DFT results

A (001)-oriented surface of K2MgH4 (space group I4/mmm, tetragonal) (13.4 Å film) was studied in r²SCAN, where its ionization energy equals 3.80 eV.
Within PBEsol, the (100) surface of Mg2ZnO3 (space group Cmc21) (9.8 Å film) is found to have an ionization energy of 5.45 eV.
Within HSE06, the (10-10) surface of alpha-UO3 (space group P-3m1) (19.5 Å film) is found to have an ionization energy of 8.33 eV.
A nanosheet of InGa5Te4S2 (space group Cm, monoclinic) (1 layer) was studied in BEEF-vdW (remark: doubtful), where its ionization energy equals 5.58 eV.
Within MGGAC, a (100)-oriented surface of TlSe-type KInS2 (15.4 Å film) is found to have an ionization energy of 6.65 eV.
A (11-20)-oriented film of BaAlSnH (about 11 Å thick (on the ordered crystal's own axes), with F for the outermost H) was studied in r²SCAN, where its ionization energy equals 3.95 eV.
A (11-20)-oriented surface of Ga4N3P (space group R3m, rhombohedral) (5.0 Å film) was studied in BEEF-vdW, where its ionization energy equals 5.42 eV.
A (100)-oriented surface of Ga2AlNP2 (space group I-4m2, tetragonal) (3.6 Å film) was studied in AM05, where its ionization energy equals 5.07 eV.
Within HSE06, a (100)-oriented surface of BaY2NiO5 (space group Immm, orthorhombic) (3.7 Å film) (remark: not the ground state) is found to have an ionization energy of 5.02 eV.
Within r²SCAN+D3(BJ)-ATM, a nanosheet of InGaSeTe (space group P3m1, trigonal) (2 layers) (remark: doubtful) is found to have an ionization energy of 5.53 eV.
Within r²SCAN, a (100)-oriented surface of CdHg4SSe4 (space group Imm2, orthorhombic) (8.6 Å film) is found to have an ionization energy of 5.65 eV.
The (100) surface of Na2PdSe2 (space group Cmc21) (3.7 Å film) was studied in PBEsol, where its ionization energy equals 4.09 eV.
Within HISS, a (100)-oriented surface of HfFeNiSi2 (space group I-4m2, tetragonal) (3.7 Å film) is found to have an ionization energy of 4.25 eV.
A (100)-oriented surface of HgP2 (space group Pna21, orthorhombic) (19.6 Å film) was studied in GAM, where its ionization energy equals 4.74 eV.
Within PBEsol, a (11-20)-oriented surface of Al4NP3 (space group R3m, rhombohedral) (3.7 Å film) is found to have an ionization energy of 5.95 eV.
A (100)-oriented film of BaZnTiSe4 (about 12 Å thick (on the ordered crystal's own axes)) was studied in HSE06, where its ionization energy equals 6.37 eV.
A (001) film of RhAsTe (about 12 Å thick, with Bi for the outermost As) was studied in PBEsol, where its ionization energy equals 4.50 eV.
Within LDA, a nanosheet of WMo2S6 (space group Cm, monoclinic) (4 layers) (remark: doubtful) is found to have an ionization energy of 5.62 eV.
A sheet of BaPb2C2O6F2 (space group R-3m) (2 layers) was studied in PBEsol, where its ionization energy equals 5.21 eV.
Within HISS, a (110)-oriented surface of LaInOSe2 (space group Aem2, orthorhombic) (5.3 Å film) is found to have an ionization energy of 6.27 eV.
Within TASK, the (11-20) surface of Li2BaSrSb2 (space group P-3m1) (12.1 Å film) is found to have an ionization energy of 3.46 eV.
Within r²SCAN, the (100) surface of In2PAs (space group Pmn21) (10.6 Å film) is found to have an ionization energy of 5.23 eV.
A (010)-oriented surface of HgGeSe (space group P21/m, monoclinic) (7.9 Å film) was studied in LDA, where its ionization energy equals 4.79 eV.
Within HISS, a (010)-oriented surface of Sc2BiSbO8 (space group Cmmm, orthorhombic) (6.9 Å film) is found to have an ionization energy of 9.40 eV.
Within HISS, a (010)-oriented surface of Cs2Sb (space group Pnma, orthorhombic) (9.5 Å film) (remark: doubtful) is found to have an ionization energy of 1.35 eV.
Within r²SCAN, a (11-20)-oriented surface of KLuO2 (space group R-3m, rhombohedral) (10.1 Å film) is found to have an ionization energy of 3.70 eV.
A (010)-oriented surface of HgIn2PbCl4 (space group C2/m, monoclinic) (10.8 Å film) was studied in PBEsol, where its ionization energy equals 4.90 eV.
Within TASK, a (001)-oriented surface of TiSiO4 (space group P-421m, tetragonal) (17.1 Å film) is found to have an ionization energy of 5.00 eV.
Within r²SCAN, a (11-20)-oriented surface of In3Al2N4As (space group R3m, rhombohedral) (3.5 Å film) is found to have an ionization energy of 5.66 eV.
Within PBEsol, a (11-20)-oriented surface of RbMgRhCl6 (space group P312, trigonal) (9.4 Å film) is found to have an ionization energy of 6.50 eV.
The (010) surface of Cd2Hg2ZnS5 (space group Cm) (6.1 Å film) was studied in SOGGA, where its ionization energy equals 5.68 eV.
The (010) surface of Na2ZrSe3 (space group C2/m) (6.0 Å film) was studied in vdW-DF-cx, where its ionization energy equals 5.31 eV.